Computed values

Al2Y2Rb2OS6 (P-31m, #162) / r²SCAN / ρ 3.27 g/cm3 / decomposition energy (negative if stable) 93 meV/atom / cohesive energy 4.90 eV per atom
hexagonal Pd2Ge (P-62m, #189) / r²SCAN / ρ 10.50 g/cm3 / decomposition energy (negative if stable) -65 meV/atom / cohesive energy 4.55 eV per atom / DOS at EF 0.21 per eV per atom [expt.: density = 10.69 g/cm³ (Fe2P type, X-ray density)]
MgNi2Ge (Fm-3m) / r²SCAN / ρ 7.15 g/cm3 / decomposition energy (negative if stable) 113 meV/atom / cohesive energy 3.96 eV per atom / DOS at EF 0.51 per eV per atom
V2AgKTe2O12 (Cc, #9) / r²SCAN+U / ρ 4.62 g/cm3 / decomposition energy (negative if stable) 24 meV/atom
Sc5As4S (Immm, #71) / r²SCAN / ρ 4.63 g/cm3 / decomposition energy (negative if stable) 3 meV/atom / cohesive energy 5.17 eV per atom / DOS at EF 0.20 per eV per atom
ordered Ge0.5Si0.5As (R3m, #160) / r²SCAN+D4 / ρ 4.42 g/cm3 / decomposition energy (negative if stable) 31 meV/atom
AlGa3Au3CuTe8 (P2, #3) / r²SCAN+rVV10 / ρ 6.96 g/cm3 / decomposition energy (negative if stable) 44 meV/atom / cohesive energy 3.28 eV per atom
GaN (P4_2/mnm, #136) / r²SCAN / ρ 5.84 g/cm3 / decomposition energy (negative if stable) 56 meV/atom / cohesive energy 4.41 eV per atom [expt.: GaN (wurtzite, P63mc): density = 6.15 g/cm³, cohesive energy = 4.53 eV per atom]
WO2 (Pbcn, #60) / HSE06 / ρ 11.05 g/cm3 / decomposition energy (negative if stable) 64 meV/atom [expt.: WO2 (P21/c): density = 10.8 g/cm³]
BaCd2Zn4 (I4/mmm) / r²SCAN / ρ 7.15 g/cm3 / decomposition energy (negative if stable) 134 meV/atom / cohesive energy 1.57 eV per atom / DOS at EF 0.25 per eV per atom
In2PtMo3Nb6 (P4_2/mmc, #131) / r²SCAN / ρ 10.07 g/cm3 / decomposition energy (negative if stable) 138 meV/atom / cohesive energy 5.60 eV per atom / DOS at EF 0.95 per eV per atom
PtIrSb3 (R-3, #148) / r²SCAN / ρ 11.05 g/cm3 / decomposition energy (negative if stable) 121 meV/atom / cohesive energy 4.42 eV per atom / DOS at EF 0.34 per eV per atom
Bi2O3 (C2/c, #15) / r²SCAN+rVV10 / ρ 8.96 g/cm3 / decomposition energy (negative if stable) 24 meV/atom / cohesive energy 4.05 eV per atom [expt.: Bi2O3 (P21/c): cohesive energy = 1735.6 kJ/mol, or 3.5977 eV per atom (298 K, standard enthalpy of atomisation); Bi2O3 (α (bismite), P21/c): density = 9.371 g/cm³ (298 K, X-ray density)]
Pr6K8Se3S12 (P2, #3) / r²SCAN+rVV10 / ρ 3.60 g/cm3 / decomposition energy (negative if stable) 10 meV/atom
Pd3LiH4 (Pbam, #55) / PBEsol / ρ 8.15 g/cm3 / decomposition energy (negative if stable) 19 meV/atom / DOS at EF 0.17 per eV per atom
Tc2GaAlSi2 (P4mm) / r²SCAN / ρ 7.20 g/cm3 / decomposition energy (negative if stable) -7 meV/atom / cohesive energy 5.31 eV per atom